First-principles data

| Crystal | Space group | Case | Functional | Remark | Surface energy [J/m2] |
|---|---|---|---|---|---|
| PdScP | Pnma, orthorhombic | (010) surface, 7.6 Å thick layer | r2SCAN | - | 1.78 |
| Al₂GaPSb₂ | Imm2, orthorhombic | (100) surface, 10.5 Å thick layer | LDA | doubtful: it includes the strain energy of another functional's geometry | 0.70 |
| Sc6Au5Ag | Cmmm | (010) surface, 21.5 Å film | r2SCAN+SOC | doubtful: it includes the strain energy of another functional's geometry | 1.20 |
| B₄NP₂As | Cm, monoclinic | (010) surface, 6.1 Å thick layer | PET-MAD-S 1.6 (machine-learned potential) | - | 0.57 |
| AuScSi | P6̄m2, hexagonal | (112̄0) surface, 6.3 Å thick layer | HSE06 | doubtful: it includes the strain energy of another functional's geometry | 1.58 |
| ZrHf₂N | Pnna, orthorhombic | (100) surface, 11.1 Å thick layer | r2SCAN | - | 2.67 |
| ordered Mg₂PtIn₀.₅Al₀.₅ | P6̄m2, hexagonal | (112̄0) surface, 11.2 Å thick layer | PBEsol | - | 1.16 |
| La2CoMnO6 | R-3 | (11-20) surface, 5.5 Å film | PBEsol | - | 1.09 |
| Al₆Au₃Sr₂ | P6̄2m, hexagonal | (101̄0) surface, 6.9 Å thick layer | HSE06 | doubtful: it includes the strain energy of another functional's geometry | 0.99 |
| AuCaAs | P6̄m2, hexagonal | (112̄0) surface, 15.2 Å thick layer | MACE-MPA-0 (machine-learned potential) | - | 0.80 |
| CuMg₅ | P6̄2m, hexagonal | (101̄0) surface, 9.2 Å thick layer | LDA | doubtful: it includes the strain energy of another functional's geometry | 0.87 |
| Cr₂CoSe₄ | C2/m, monoclinic | (110) surface, 3.4 Å thick layer | MACE-MPA-0 (machine-learned potential) | - | 0.43 |
| Bi2SbTe | R-3m | (10-10) surface, 8.0 Å film | HSE06 | doubtful: it includes the strain energy of another functional's geometry | 0.26 |
| Sn₂Pd₄La | P4₂/mnm, tetragonal | (001) surface, 8.5 Å thick layer | rev-vdW-DF2 | doubtful: it includes the strain energy of another functional's geometry | 1.30 |
| SrAg4 | I4/mmm | (100) surface, 8.6 Å film | r2SCAN+SOC | - | 0.76 |
| Hf2Ni2Sn | P42/mnm | (100) surface, 7.0 Å film | PBEsol | - | 2.09 |
| GaZnCa₆ | I4/mmm, tetragonal | (100) surface, 5.2 Å thick layer | HSE06 | doubtful: it includes the strain energy of another functional's geometry | 0.53 |
| ordered In₀.₈Al₀.₂P₀.₈As₀.₂ | I4̄m2, tetragonal | (100) surface, 6.2 Å thick layer | PBEsol | - | 0.76 |
| Os₂GdSi₂ | I4/mmm, tetragonal | (100) surface, 8.3 Å thick layer | HSE06 | doubtful: it includes the strain energy of another functional's geometry | 2.63 |
| ordered TaW₀.₅Mo₀.₅P₂ | P6̄m2, hexagonal | (112̄0) surface, 4.9 Å thick layer | PBEsol | - | 2.50 |
| Ni₃PtFe₃ | I4mm, tetragonal | (100) surface, 5.1 Å thick layer | PBEsol | doubtful: the cells may differ in a second way, such as a distortion that only some of them made, so their differences needn't come from the stated change | 2.54 |
| TaTi₂Si₆ | C222, orthorhombic | (001) surface, 13.1 Å thick layer | r2SCAN+SOC | - | 2.08 |
| MnMgSi | P4/nmm, tetragonal | (100) surface, 7.6 Å thick layer | PBEsol | - | 1.77 |
| vacancy-ordered double perovskite K2TiCl6 | Fm-3m | (111) surface, 16.9 Å film | r2SCAN+rVV10 | - | 0.16 |
| MoW₂Ta | Fm3̄m, cubic | (110) surface, 9.0 Å thick layer | r2SCAN | - | 3.23 |
| TiCo2Al | Imm2 | (100) surface, 6.2 Å film | PBEsol | - | 2.64 |
| Ga₃Fe₇ | C2/m, monoclinic | (100) surface, 12.7 Å thick layer | HSE06 | doubtful: it includes the strain energy of another functional's geometry | 1.72 |
| MnSrCs₂Br₆ | P3̄m1, trigonal | (101̄0) surface, 20.0 Å thick layer | PBEsol | - | 0.07 |
| hcp Ru | P63/mmc | (10-11) surface, 6.1 Å film | r2SCAN+D3(BJ)-ATM | - | 3.47 |
| ZnScMg₂ | I4/mmm, tetragonal | (100) surface, 11.3 Å thick layer | SOGGA | doubtful: it includes the strain energy of another functional's geometry | 1.24 |
| Sr2SnO4 | Cmce | (110) surface, 13.0 Å film | PBEsol | - | 1.15 |
| ordered ZrSb₀.₅As₀.₂₅P₀.₂₅ | P3̄m1, trigonal | (112̄0) surface, 7.7 Å thick layer | vdW-DF-C09 | doubtful: it includes the strain energy of another functional's geometry | 1.84 |